added helium atom in amorphous Ta4N5, in one cell, at the highest saddle of the easiest endless path, with nearby atoms N 1.88, N 1.88, N 1.90, Ta 1.98, Ta 2.44, Ta 2.48 Å away by DFT-r2SCAN (remark: a learned potential made the glass) => imaginary vibrational frequency of He in the fixed host (lowest of three modes) 513 cm⁻¹, vibrational frequency of He in the fixed host (middle of three modes) 936 cm⁻¹, vibrational frequency of He in the fixed host (highest of three modes) 1015 cm⁻¹
isolated Ni_ad on Cu(100) (biaxial tension, ε = 1.5%) by transition-state theory on r2SCAN+rVV10 (remark: not checked against measurements) => rate per path of hopping in the easiest direction (25 °C) 2.9 s⁻¹, rate per path of hopping in the easiest direction (100 °C) 770 s⁻¹, rate per path of hopping in the easiest direction (250 °C) 450000 s⁻¹, rate per path of hopping in the easiest direction (400 °C) 1.6e+07 s⁻¹
dissociation of adsorbed HCHO into HCO* and H* on Ru(0001) bearing 1.3 2,4-dimethylpentadienyl per nm², 1.59 nm² cell, dmpd: 2,4-dimethylpentadienyl by r2SCAN+rVV10//rev-vdW-DF2 (remark: the same calculation in rev-vdW-DF2 missed its lab check on clean surfaces' barriers; an adsorbed state may be short-lived) => reverse activation barrier from the separately adsorbed products 0.64 eV
N2O(a) → N2(a) + O(a) on the Rh(111) surface with a preadsorbed chlorine density of 6.0 atoms/nm², cell cross-section 1.01 nm^2 by rev-vdW-DF2 (remark: not checked against measurements) => reaction energy (each species adsorbed separately) -2.02 eV
In-Ga-Zn oxide (amorphous, 3:2:1 metal atomic ratio), O atom (bonded to 1 In, 1 Ga and 2 Zn at 1.90 to 2.24 Å), no defects, quench #4 by HSE06 on r2SCAN geometries (remark: such values missed their lab check; a learned potential made the glass) => quadrupole coupling C_Q of ¹⁷O 2.52 MHz
a regular O atom near the interface of SiO2 on Si0.75Ge0.25(001) strained to Si, 0.5 Å into the amorphous SiO2 from interface 2, total charge +1, reaction: H in a bond of the channel → H on the interface's O by DFT-r2SCAN (remark: one path at one site in one model; an end point may not be fully relaxed; not checked against measurements) => reverse barrier 1.02 eV
interstitial Ag atom in porous organosilicate glass (SiCOH) with two methyls per three Si atoms, charge +1, Fermi level at the gap centre, ⟨lowest-energy site⟩ averaged over the simulation cells by DFT-r2SCAN (remark: not checked against measurements; the glass is a bond-switching model) => solution energy (against bulk Ag) 2.16 eV, solution energy (against a free Ag atom) -0.72 eV
bare monoclinic-phase ZrO2 (-111) substrate, Ga atom (bonded to 3 C, and to O of the surface) of intact adsorbed GaMe3, adsorption density 0.75 nm⁻² by r2SCAN ΔSCF on r2SCAN+rVV10 geometries (remark: its lab check passed, but had no case like this; its calibration, in a metal, may not carry over) => core-level Ga 2p3/2 binding energy (from the vacuum level of the adsorbate-free surface, calibrated to one measured line) 1121.54 eV
cobalt interstitial in amorphous Ta3N5, q = +3, average of the lowest-energy sites of the cells by DFT-r2SCAN (remark: a learned potential made the glass) => Bader charge of Co 1.10 e, net spin moment 0.0 μB
zinc-blende GaAs [F-43m], gallium antisite on the arsenic site, total magnetic moment 1 μB for q = -1 and 0 μB for q = -2 by DFT-HSE06 => transition level above valence band (-1/-2) 0.75 eV, transition level below conduction band (-1/-2) 0.60 eV
wurtzite GaN, defect pair of interstitial hydrogen and a manganese dopant on a gallium site, charge +1, spin 2, about Cs symmetry, nucleus: Mn with 4 N at 1.89 to 2.43 Å, 1 H at 1.94 Å and 2 Ga at 2.72 Å, part of the defect and with the most spin by DFT-HSE06 (remark: transition-metal guests' couplings missed their lab check; the orbital term is left out, and may be large) => isotropic ⁵⁵Mn hyperfine coupling a 25.2 MHz, axial ⁵⁵Mn hyperfine coupling b (A∥ = a + 2b) 21.1 MHz
thermal ALD of Ir on Ir(100) from Ir(EtCp)(chd), then O3, then H2, doses: 10 Pa for 2 s then 100 Pa for 10 s then 100 Pa for 10 s, with 5 s purges, chd: 1,3-cyclohexadiene by a mean-field microkinetic model on r2SCAN+rVV10//rev-vdW-DF2 (worse than guessing on published processes) (remark: this model missed its lab check; the model has no sink for the precursor's carbon, so any that stays limits growth; no sign that the precursor is stable) => highest temperature of the ALD window (scanned from 50 to 400 °C) 400 °C
wurtzite-phase Zn0.67Mg0.33O(0001) layer between two molybdenum (110) contacts held at the same potential, 8 cation planes thick, ordered alloy with zigzag chains of the rarer cation, bcc Mo strained to fit the film, single domain, at the interface that the polarization points away from by r2SCAN+rVV10 (remark: not checked against measurements; the electrode is strained by up to 5.3%; an interface reacted) => distance from the film's outermost cations to the electrode's first plane 2.59 Å, buckling of the electrode's first plane 0.44 Å, Bader charge of the nearer half of the electrode 5.52 e/nm², mean Bader charge of the film's outermost O -1.29 e, greatest height of the film's O beyond its outermost cations 1.24 Å
O atom in an interstitial position near the boundary between monoclinic HfO2(001) and amorphous SiO2, 5.2 Å deep in a-SiO2 from interface 2, 1 O + 2 Si bonded in charge state +1, 2 Si bonded in charge state -2 by DFT-HSE06 (remark: one site in one model; a metastable level; the defect moves or rebonds away from this site; not converged with the cell's size; this method missed its lab check; includes rebonding) => vertical level above valence band of monoclinic HfO2 (charge -1 to -2) 4.63 eV, relaxation energy after the vertical transition (charge -1 to -2) 2.75 eV, vertical level above valence band of monoclinic HfO2 (charge -2 to -1) 0.46 eV, relaxation energy after the vertical transition (charge -2 to -1) 1.41 eV, mass-weighted displacement ΔQ between the charge states (-1/-2) 9.3 amu^½ Å
a-Y2Si2O7, one He atom by rev-vdW-DF2 on r2SCAN+rVV10 geometries (remark: not checked against measurements; a learned potential made the glass) => solution energy at the lowest site (from the free gas, negative if bound, median over 5 cells) 0.07 eV
gaseous Cr(CO)3(NMe3), name: tricarbonyl(trimethylamine)chromium by ωB97M-V//ωB97X-D3(BJ) (remark: not checked against measurements; a ground state's spin is unsure) => adiabatic ionization energy 5.54 eV
one H atom captured in an O vacancy in a-InGaSnO_x (In:Ga:Sn = 4:1:1), charge state 0, H bonded to two In atoms (1.87 and 2.04 Å), closest O 2.68 Å away from H by DFT-r2SCAN (remark: a learned potential made the glass) => Bader charge of H -0.46 e
amorphous ternary oxide containing indium and zinc in a mole ratio of 5 to 1, Zn atom (bonded to 4 O; 3.17 Å from the defect) at an O vacancy (charge +2; the missing O was bonded to 4 In; nearest metals In at 2.0 Å, In at 2.5 Å, In at 2.9 Å, In at 3.0 Å and Zn at 3.2 Å) by DFT-r2SCAN (remark: such values missed their lab check; a learned potential made the glass; includes a lasting rearrangement of the glass) => quadrupole coupling C_Q of ⁶⁷Zn 19.3 MHz, field-gradient asymmetry η 0.73
hydroxylated monoclinic HfO2(-111), with 2.3 terminal OH and 2.3 bridging OH per nm², band of the antisymmetric deformation of CH3 bonded to S (2 modes per cell) at the reacting site after the step OH* + MeSO3H → O3SMe* + H2O, 1.3 nm² cell by DFT-PBEsol (remark: such values missed their lab check in r2SCAN+rVV10; the product may have lower forms) => harmonic wavenumber (intensity-weighted mean) 1378 cm-1
(101)-oriented alpha-cristobalite SiO2 with 4.9 Q3 Si-OH surface sites per nm², loss peak (mostly the O-H stretch of hydrogen-bonded OH bonded to Ta) in the infrared difference spectrum (after less before, reacting groups only, field normal to the surface, 20 cm-1 line width) of the step Ta-O-H* + HfCl4 → Ta-O-HfCl3* + HCl (earlier: TaCl5 binds at O-H and loses Cl as HCl, then H2O replaces the grafted group's Cl with OH, releasing HCl (four times)), supercell cross-section 1.6 nm² by r2SCAN+rVV10 (remark: such values missed their lab check in r2SCAN+rVV10; the product may have lower forms) => harmonic wavenumber 3464 cm-1
bare RuO2(110), ordered monolayer of the carboxylic acid C5H10O2 (R-COOH → RCOO* + H*, R = butyl, H* on a surface anion), 3.4 molecules per nm², 2 per cell by r2SCAN+rVV10 on rev-vdW-DF2 geometries (remark: not checked against measurements; r2SCAN+rVV10's magnetism here may be an artefact) => work function of the uncoated surface 5.62 eV
(10-10) surface of AlN, otherwise clean, reaction OH* + H* → O* + H2(g) (elimination from an adsorbed fragment; the group's H leaves with the other site's H, and its O atom bonds to that site) at two bonded surface atoms (Al-OH and N-H), slab area 1.23 nm² per cell by RPBE//r2SCAN+rVV10 (remark: not checked against measurements) => reaction energy (to the separated products) 4.17 eV, reaction energy (to the adsorbed products, before desorption) 4.10 eV, desorption energy of the gaseous product 0.07 eV
amorphous Ga-Zn oxide (Ga:Zn = 2:1), O atom (bonded to 3 Ga; 2.68 Å from the defect) at an O vacancy holding one H (charge +1; as H on metal; the missing O was bonded to 2 Ga and 1 Zn; nearest metals Zn at 1.7 Å, Ga at 1.8 Å, Ga at 3.1 Å, Ga at 3.3 Å and Ga at 3.3 Å) by DFT-r2SCAN (remark: not checked against measurements; a learned potential made the glass; without the cell's charged background, about 0.2 eV higher per unit of positive charge; with the core hole its sign may differ) => initial-state O 1s binding-energy shift (relative to its element's mean in the defect-free film) 0.45 eV, initial-state O 1s binding-energy shift (relative to the same atom without the defect) 0.02 eV
amorphous In2O3, O atom (bonded to 4 In; 3.92 Å from the defect) at an O vacancy holding one H (charge +1; as H on metal; the missing O was bonded to 4 In; nearest metals In at 2.0 Å, In at 2.3 Å, In at 2.4 Å, In at 2.8 Å and In at 4.0 Å) by DFT-r2SCAN (remark: such values missed their lab check; a learned potential made the glass) => quadrupole coupling C_Q of ¹⁷O -4.22 MHz, field-gradient asymmetry η 0.70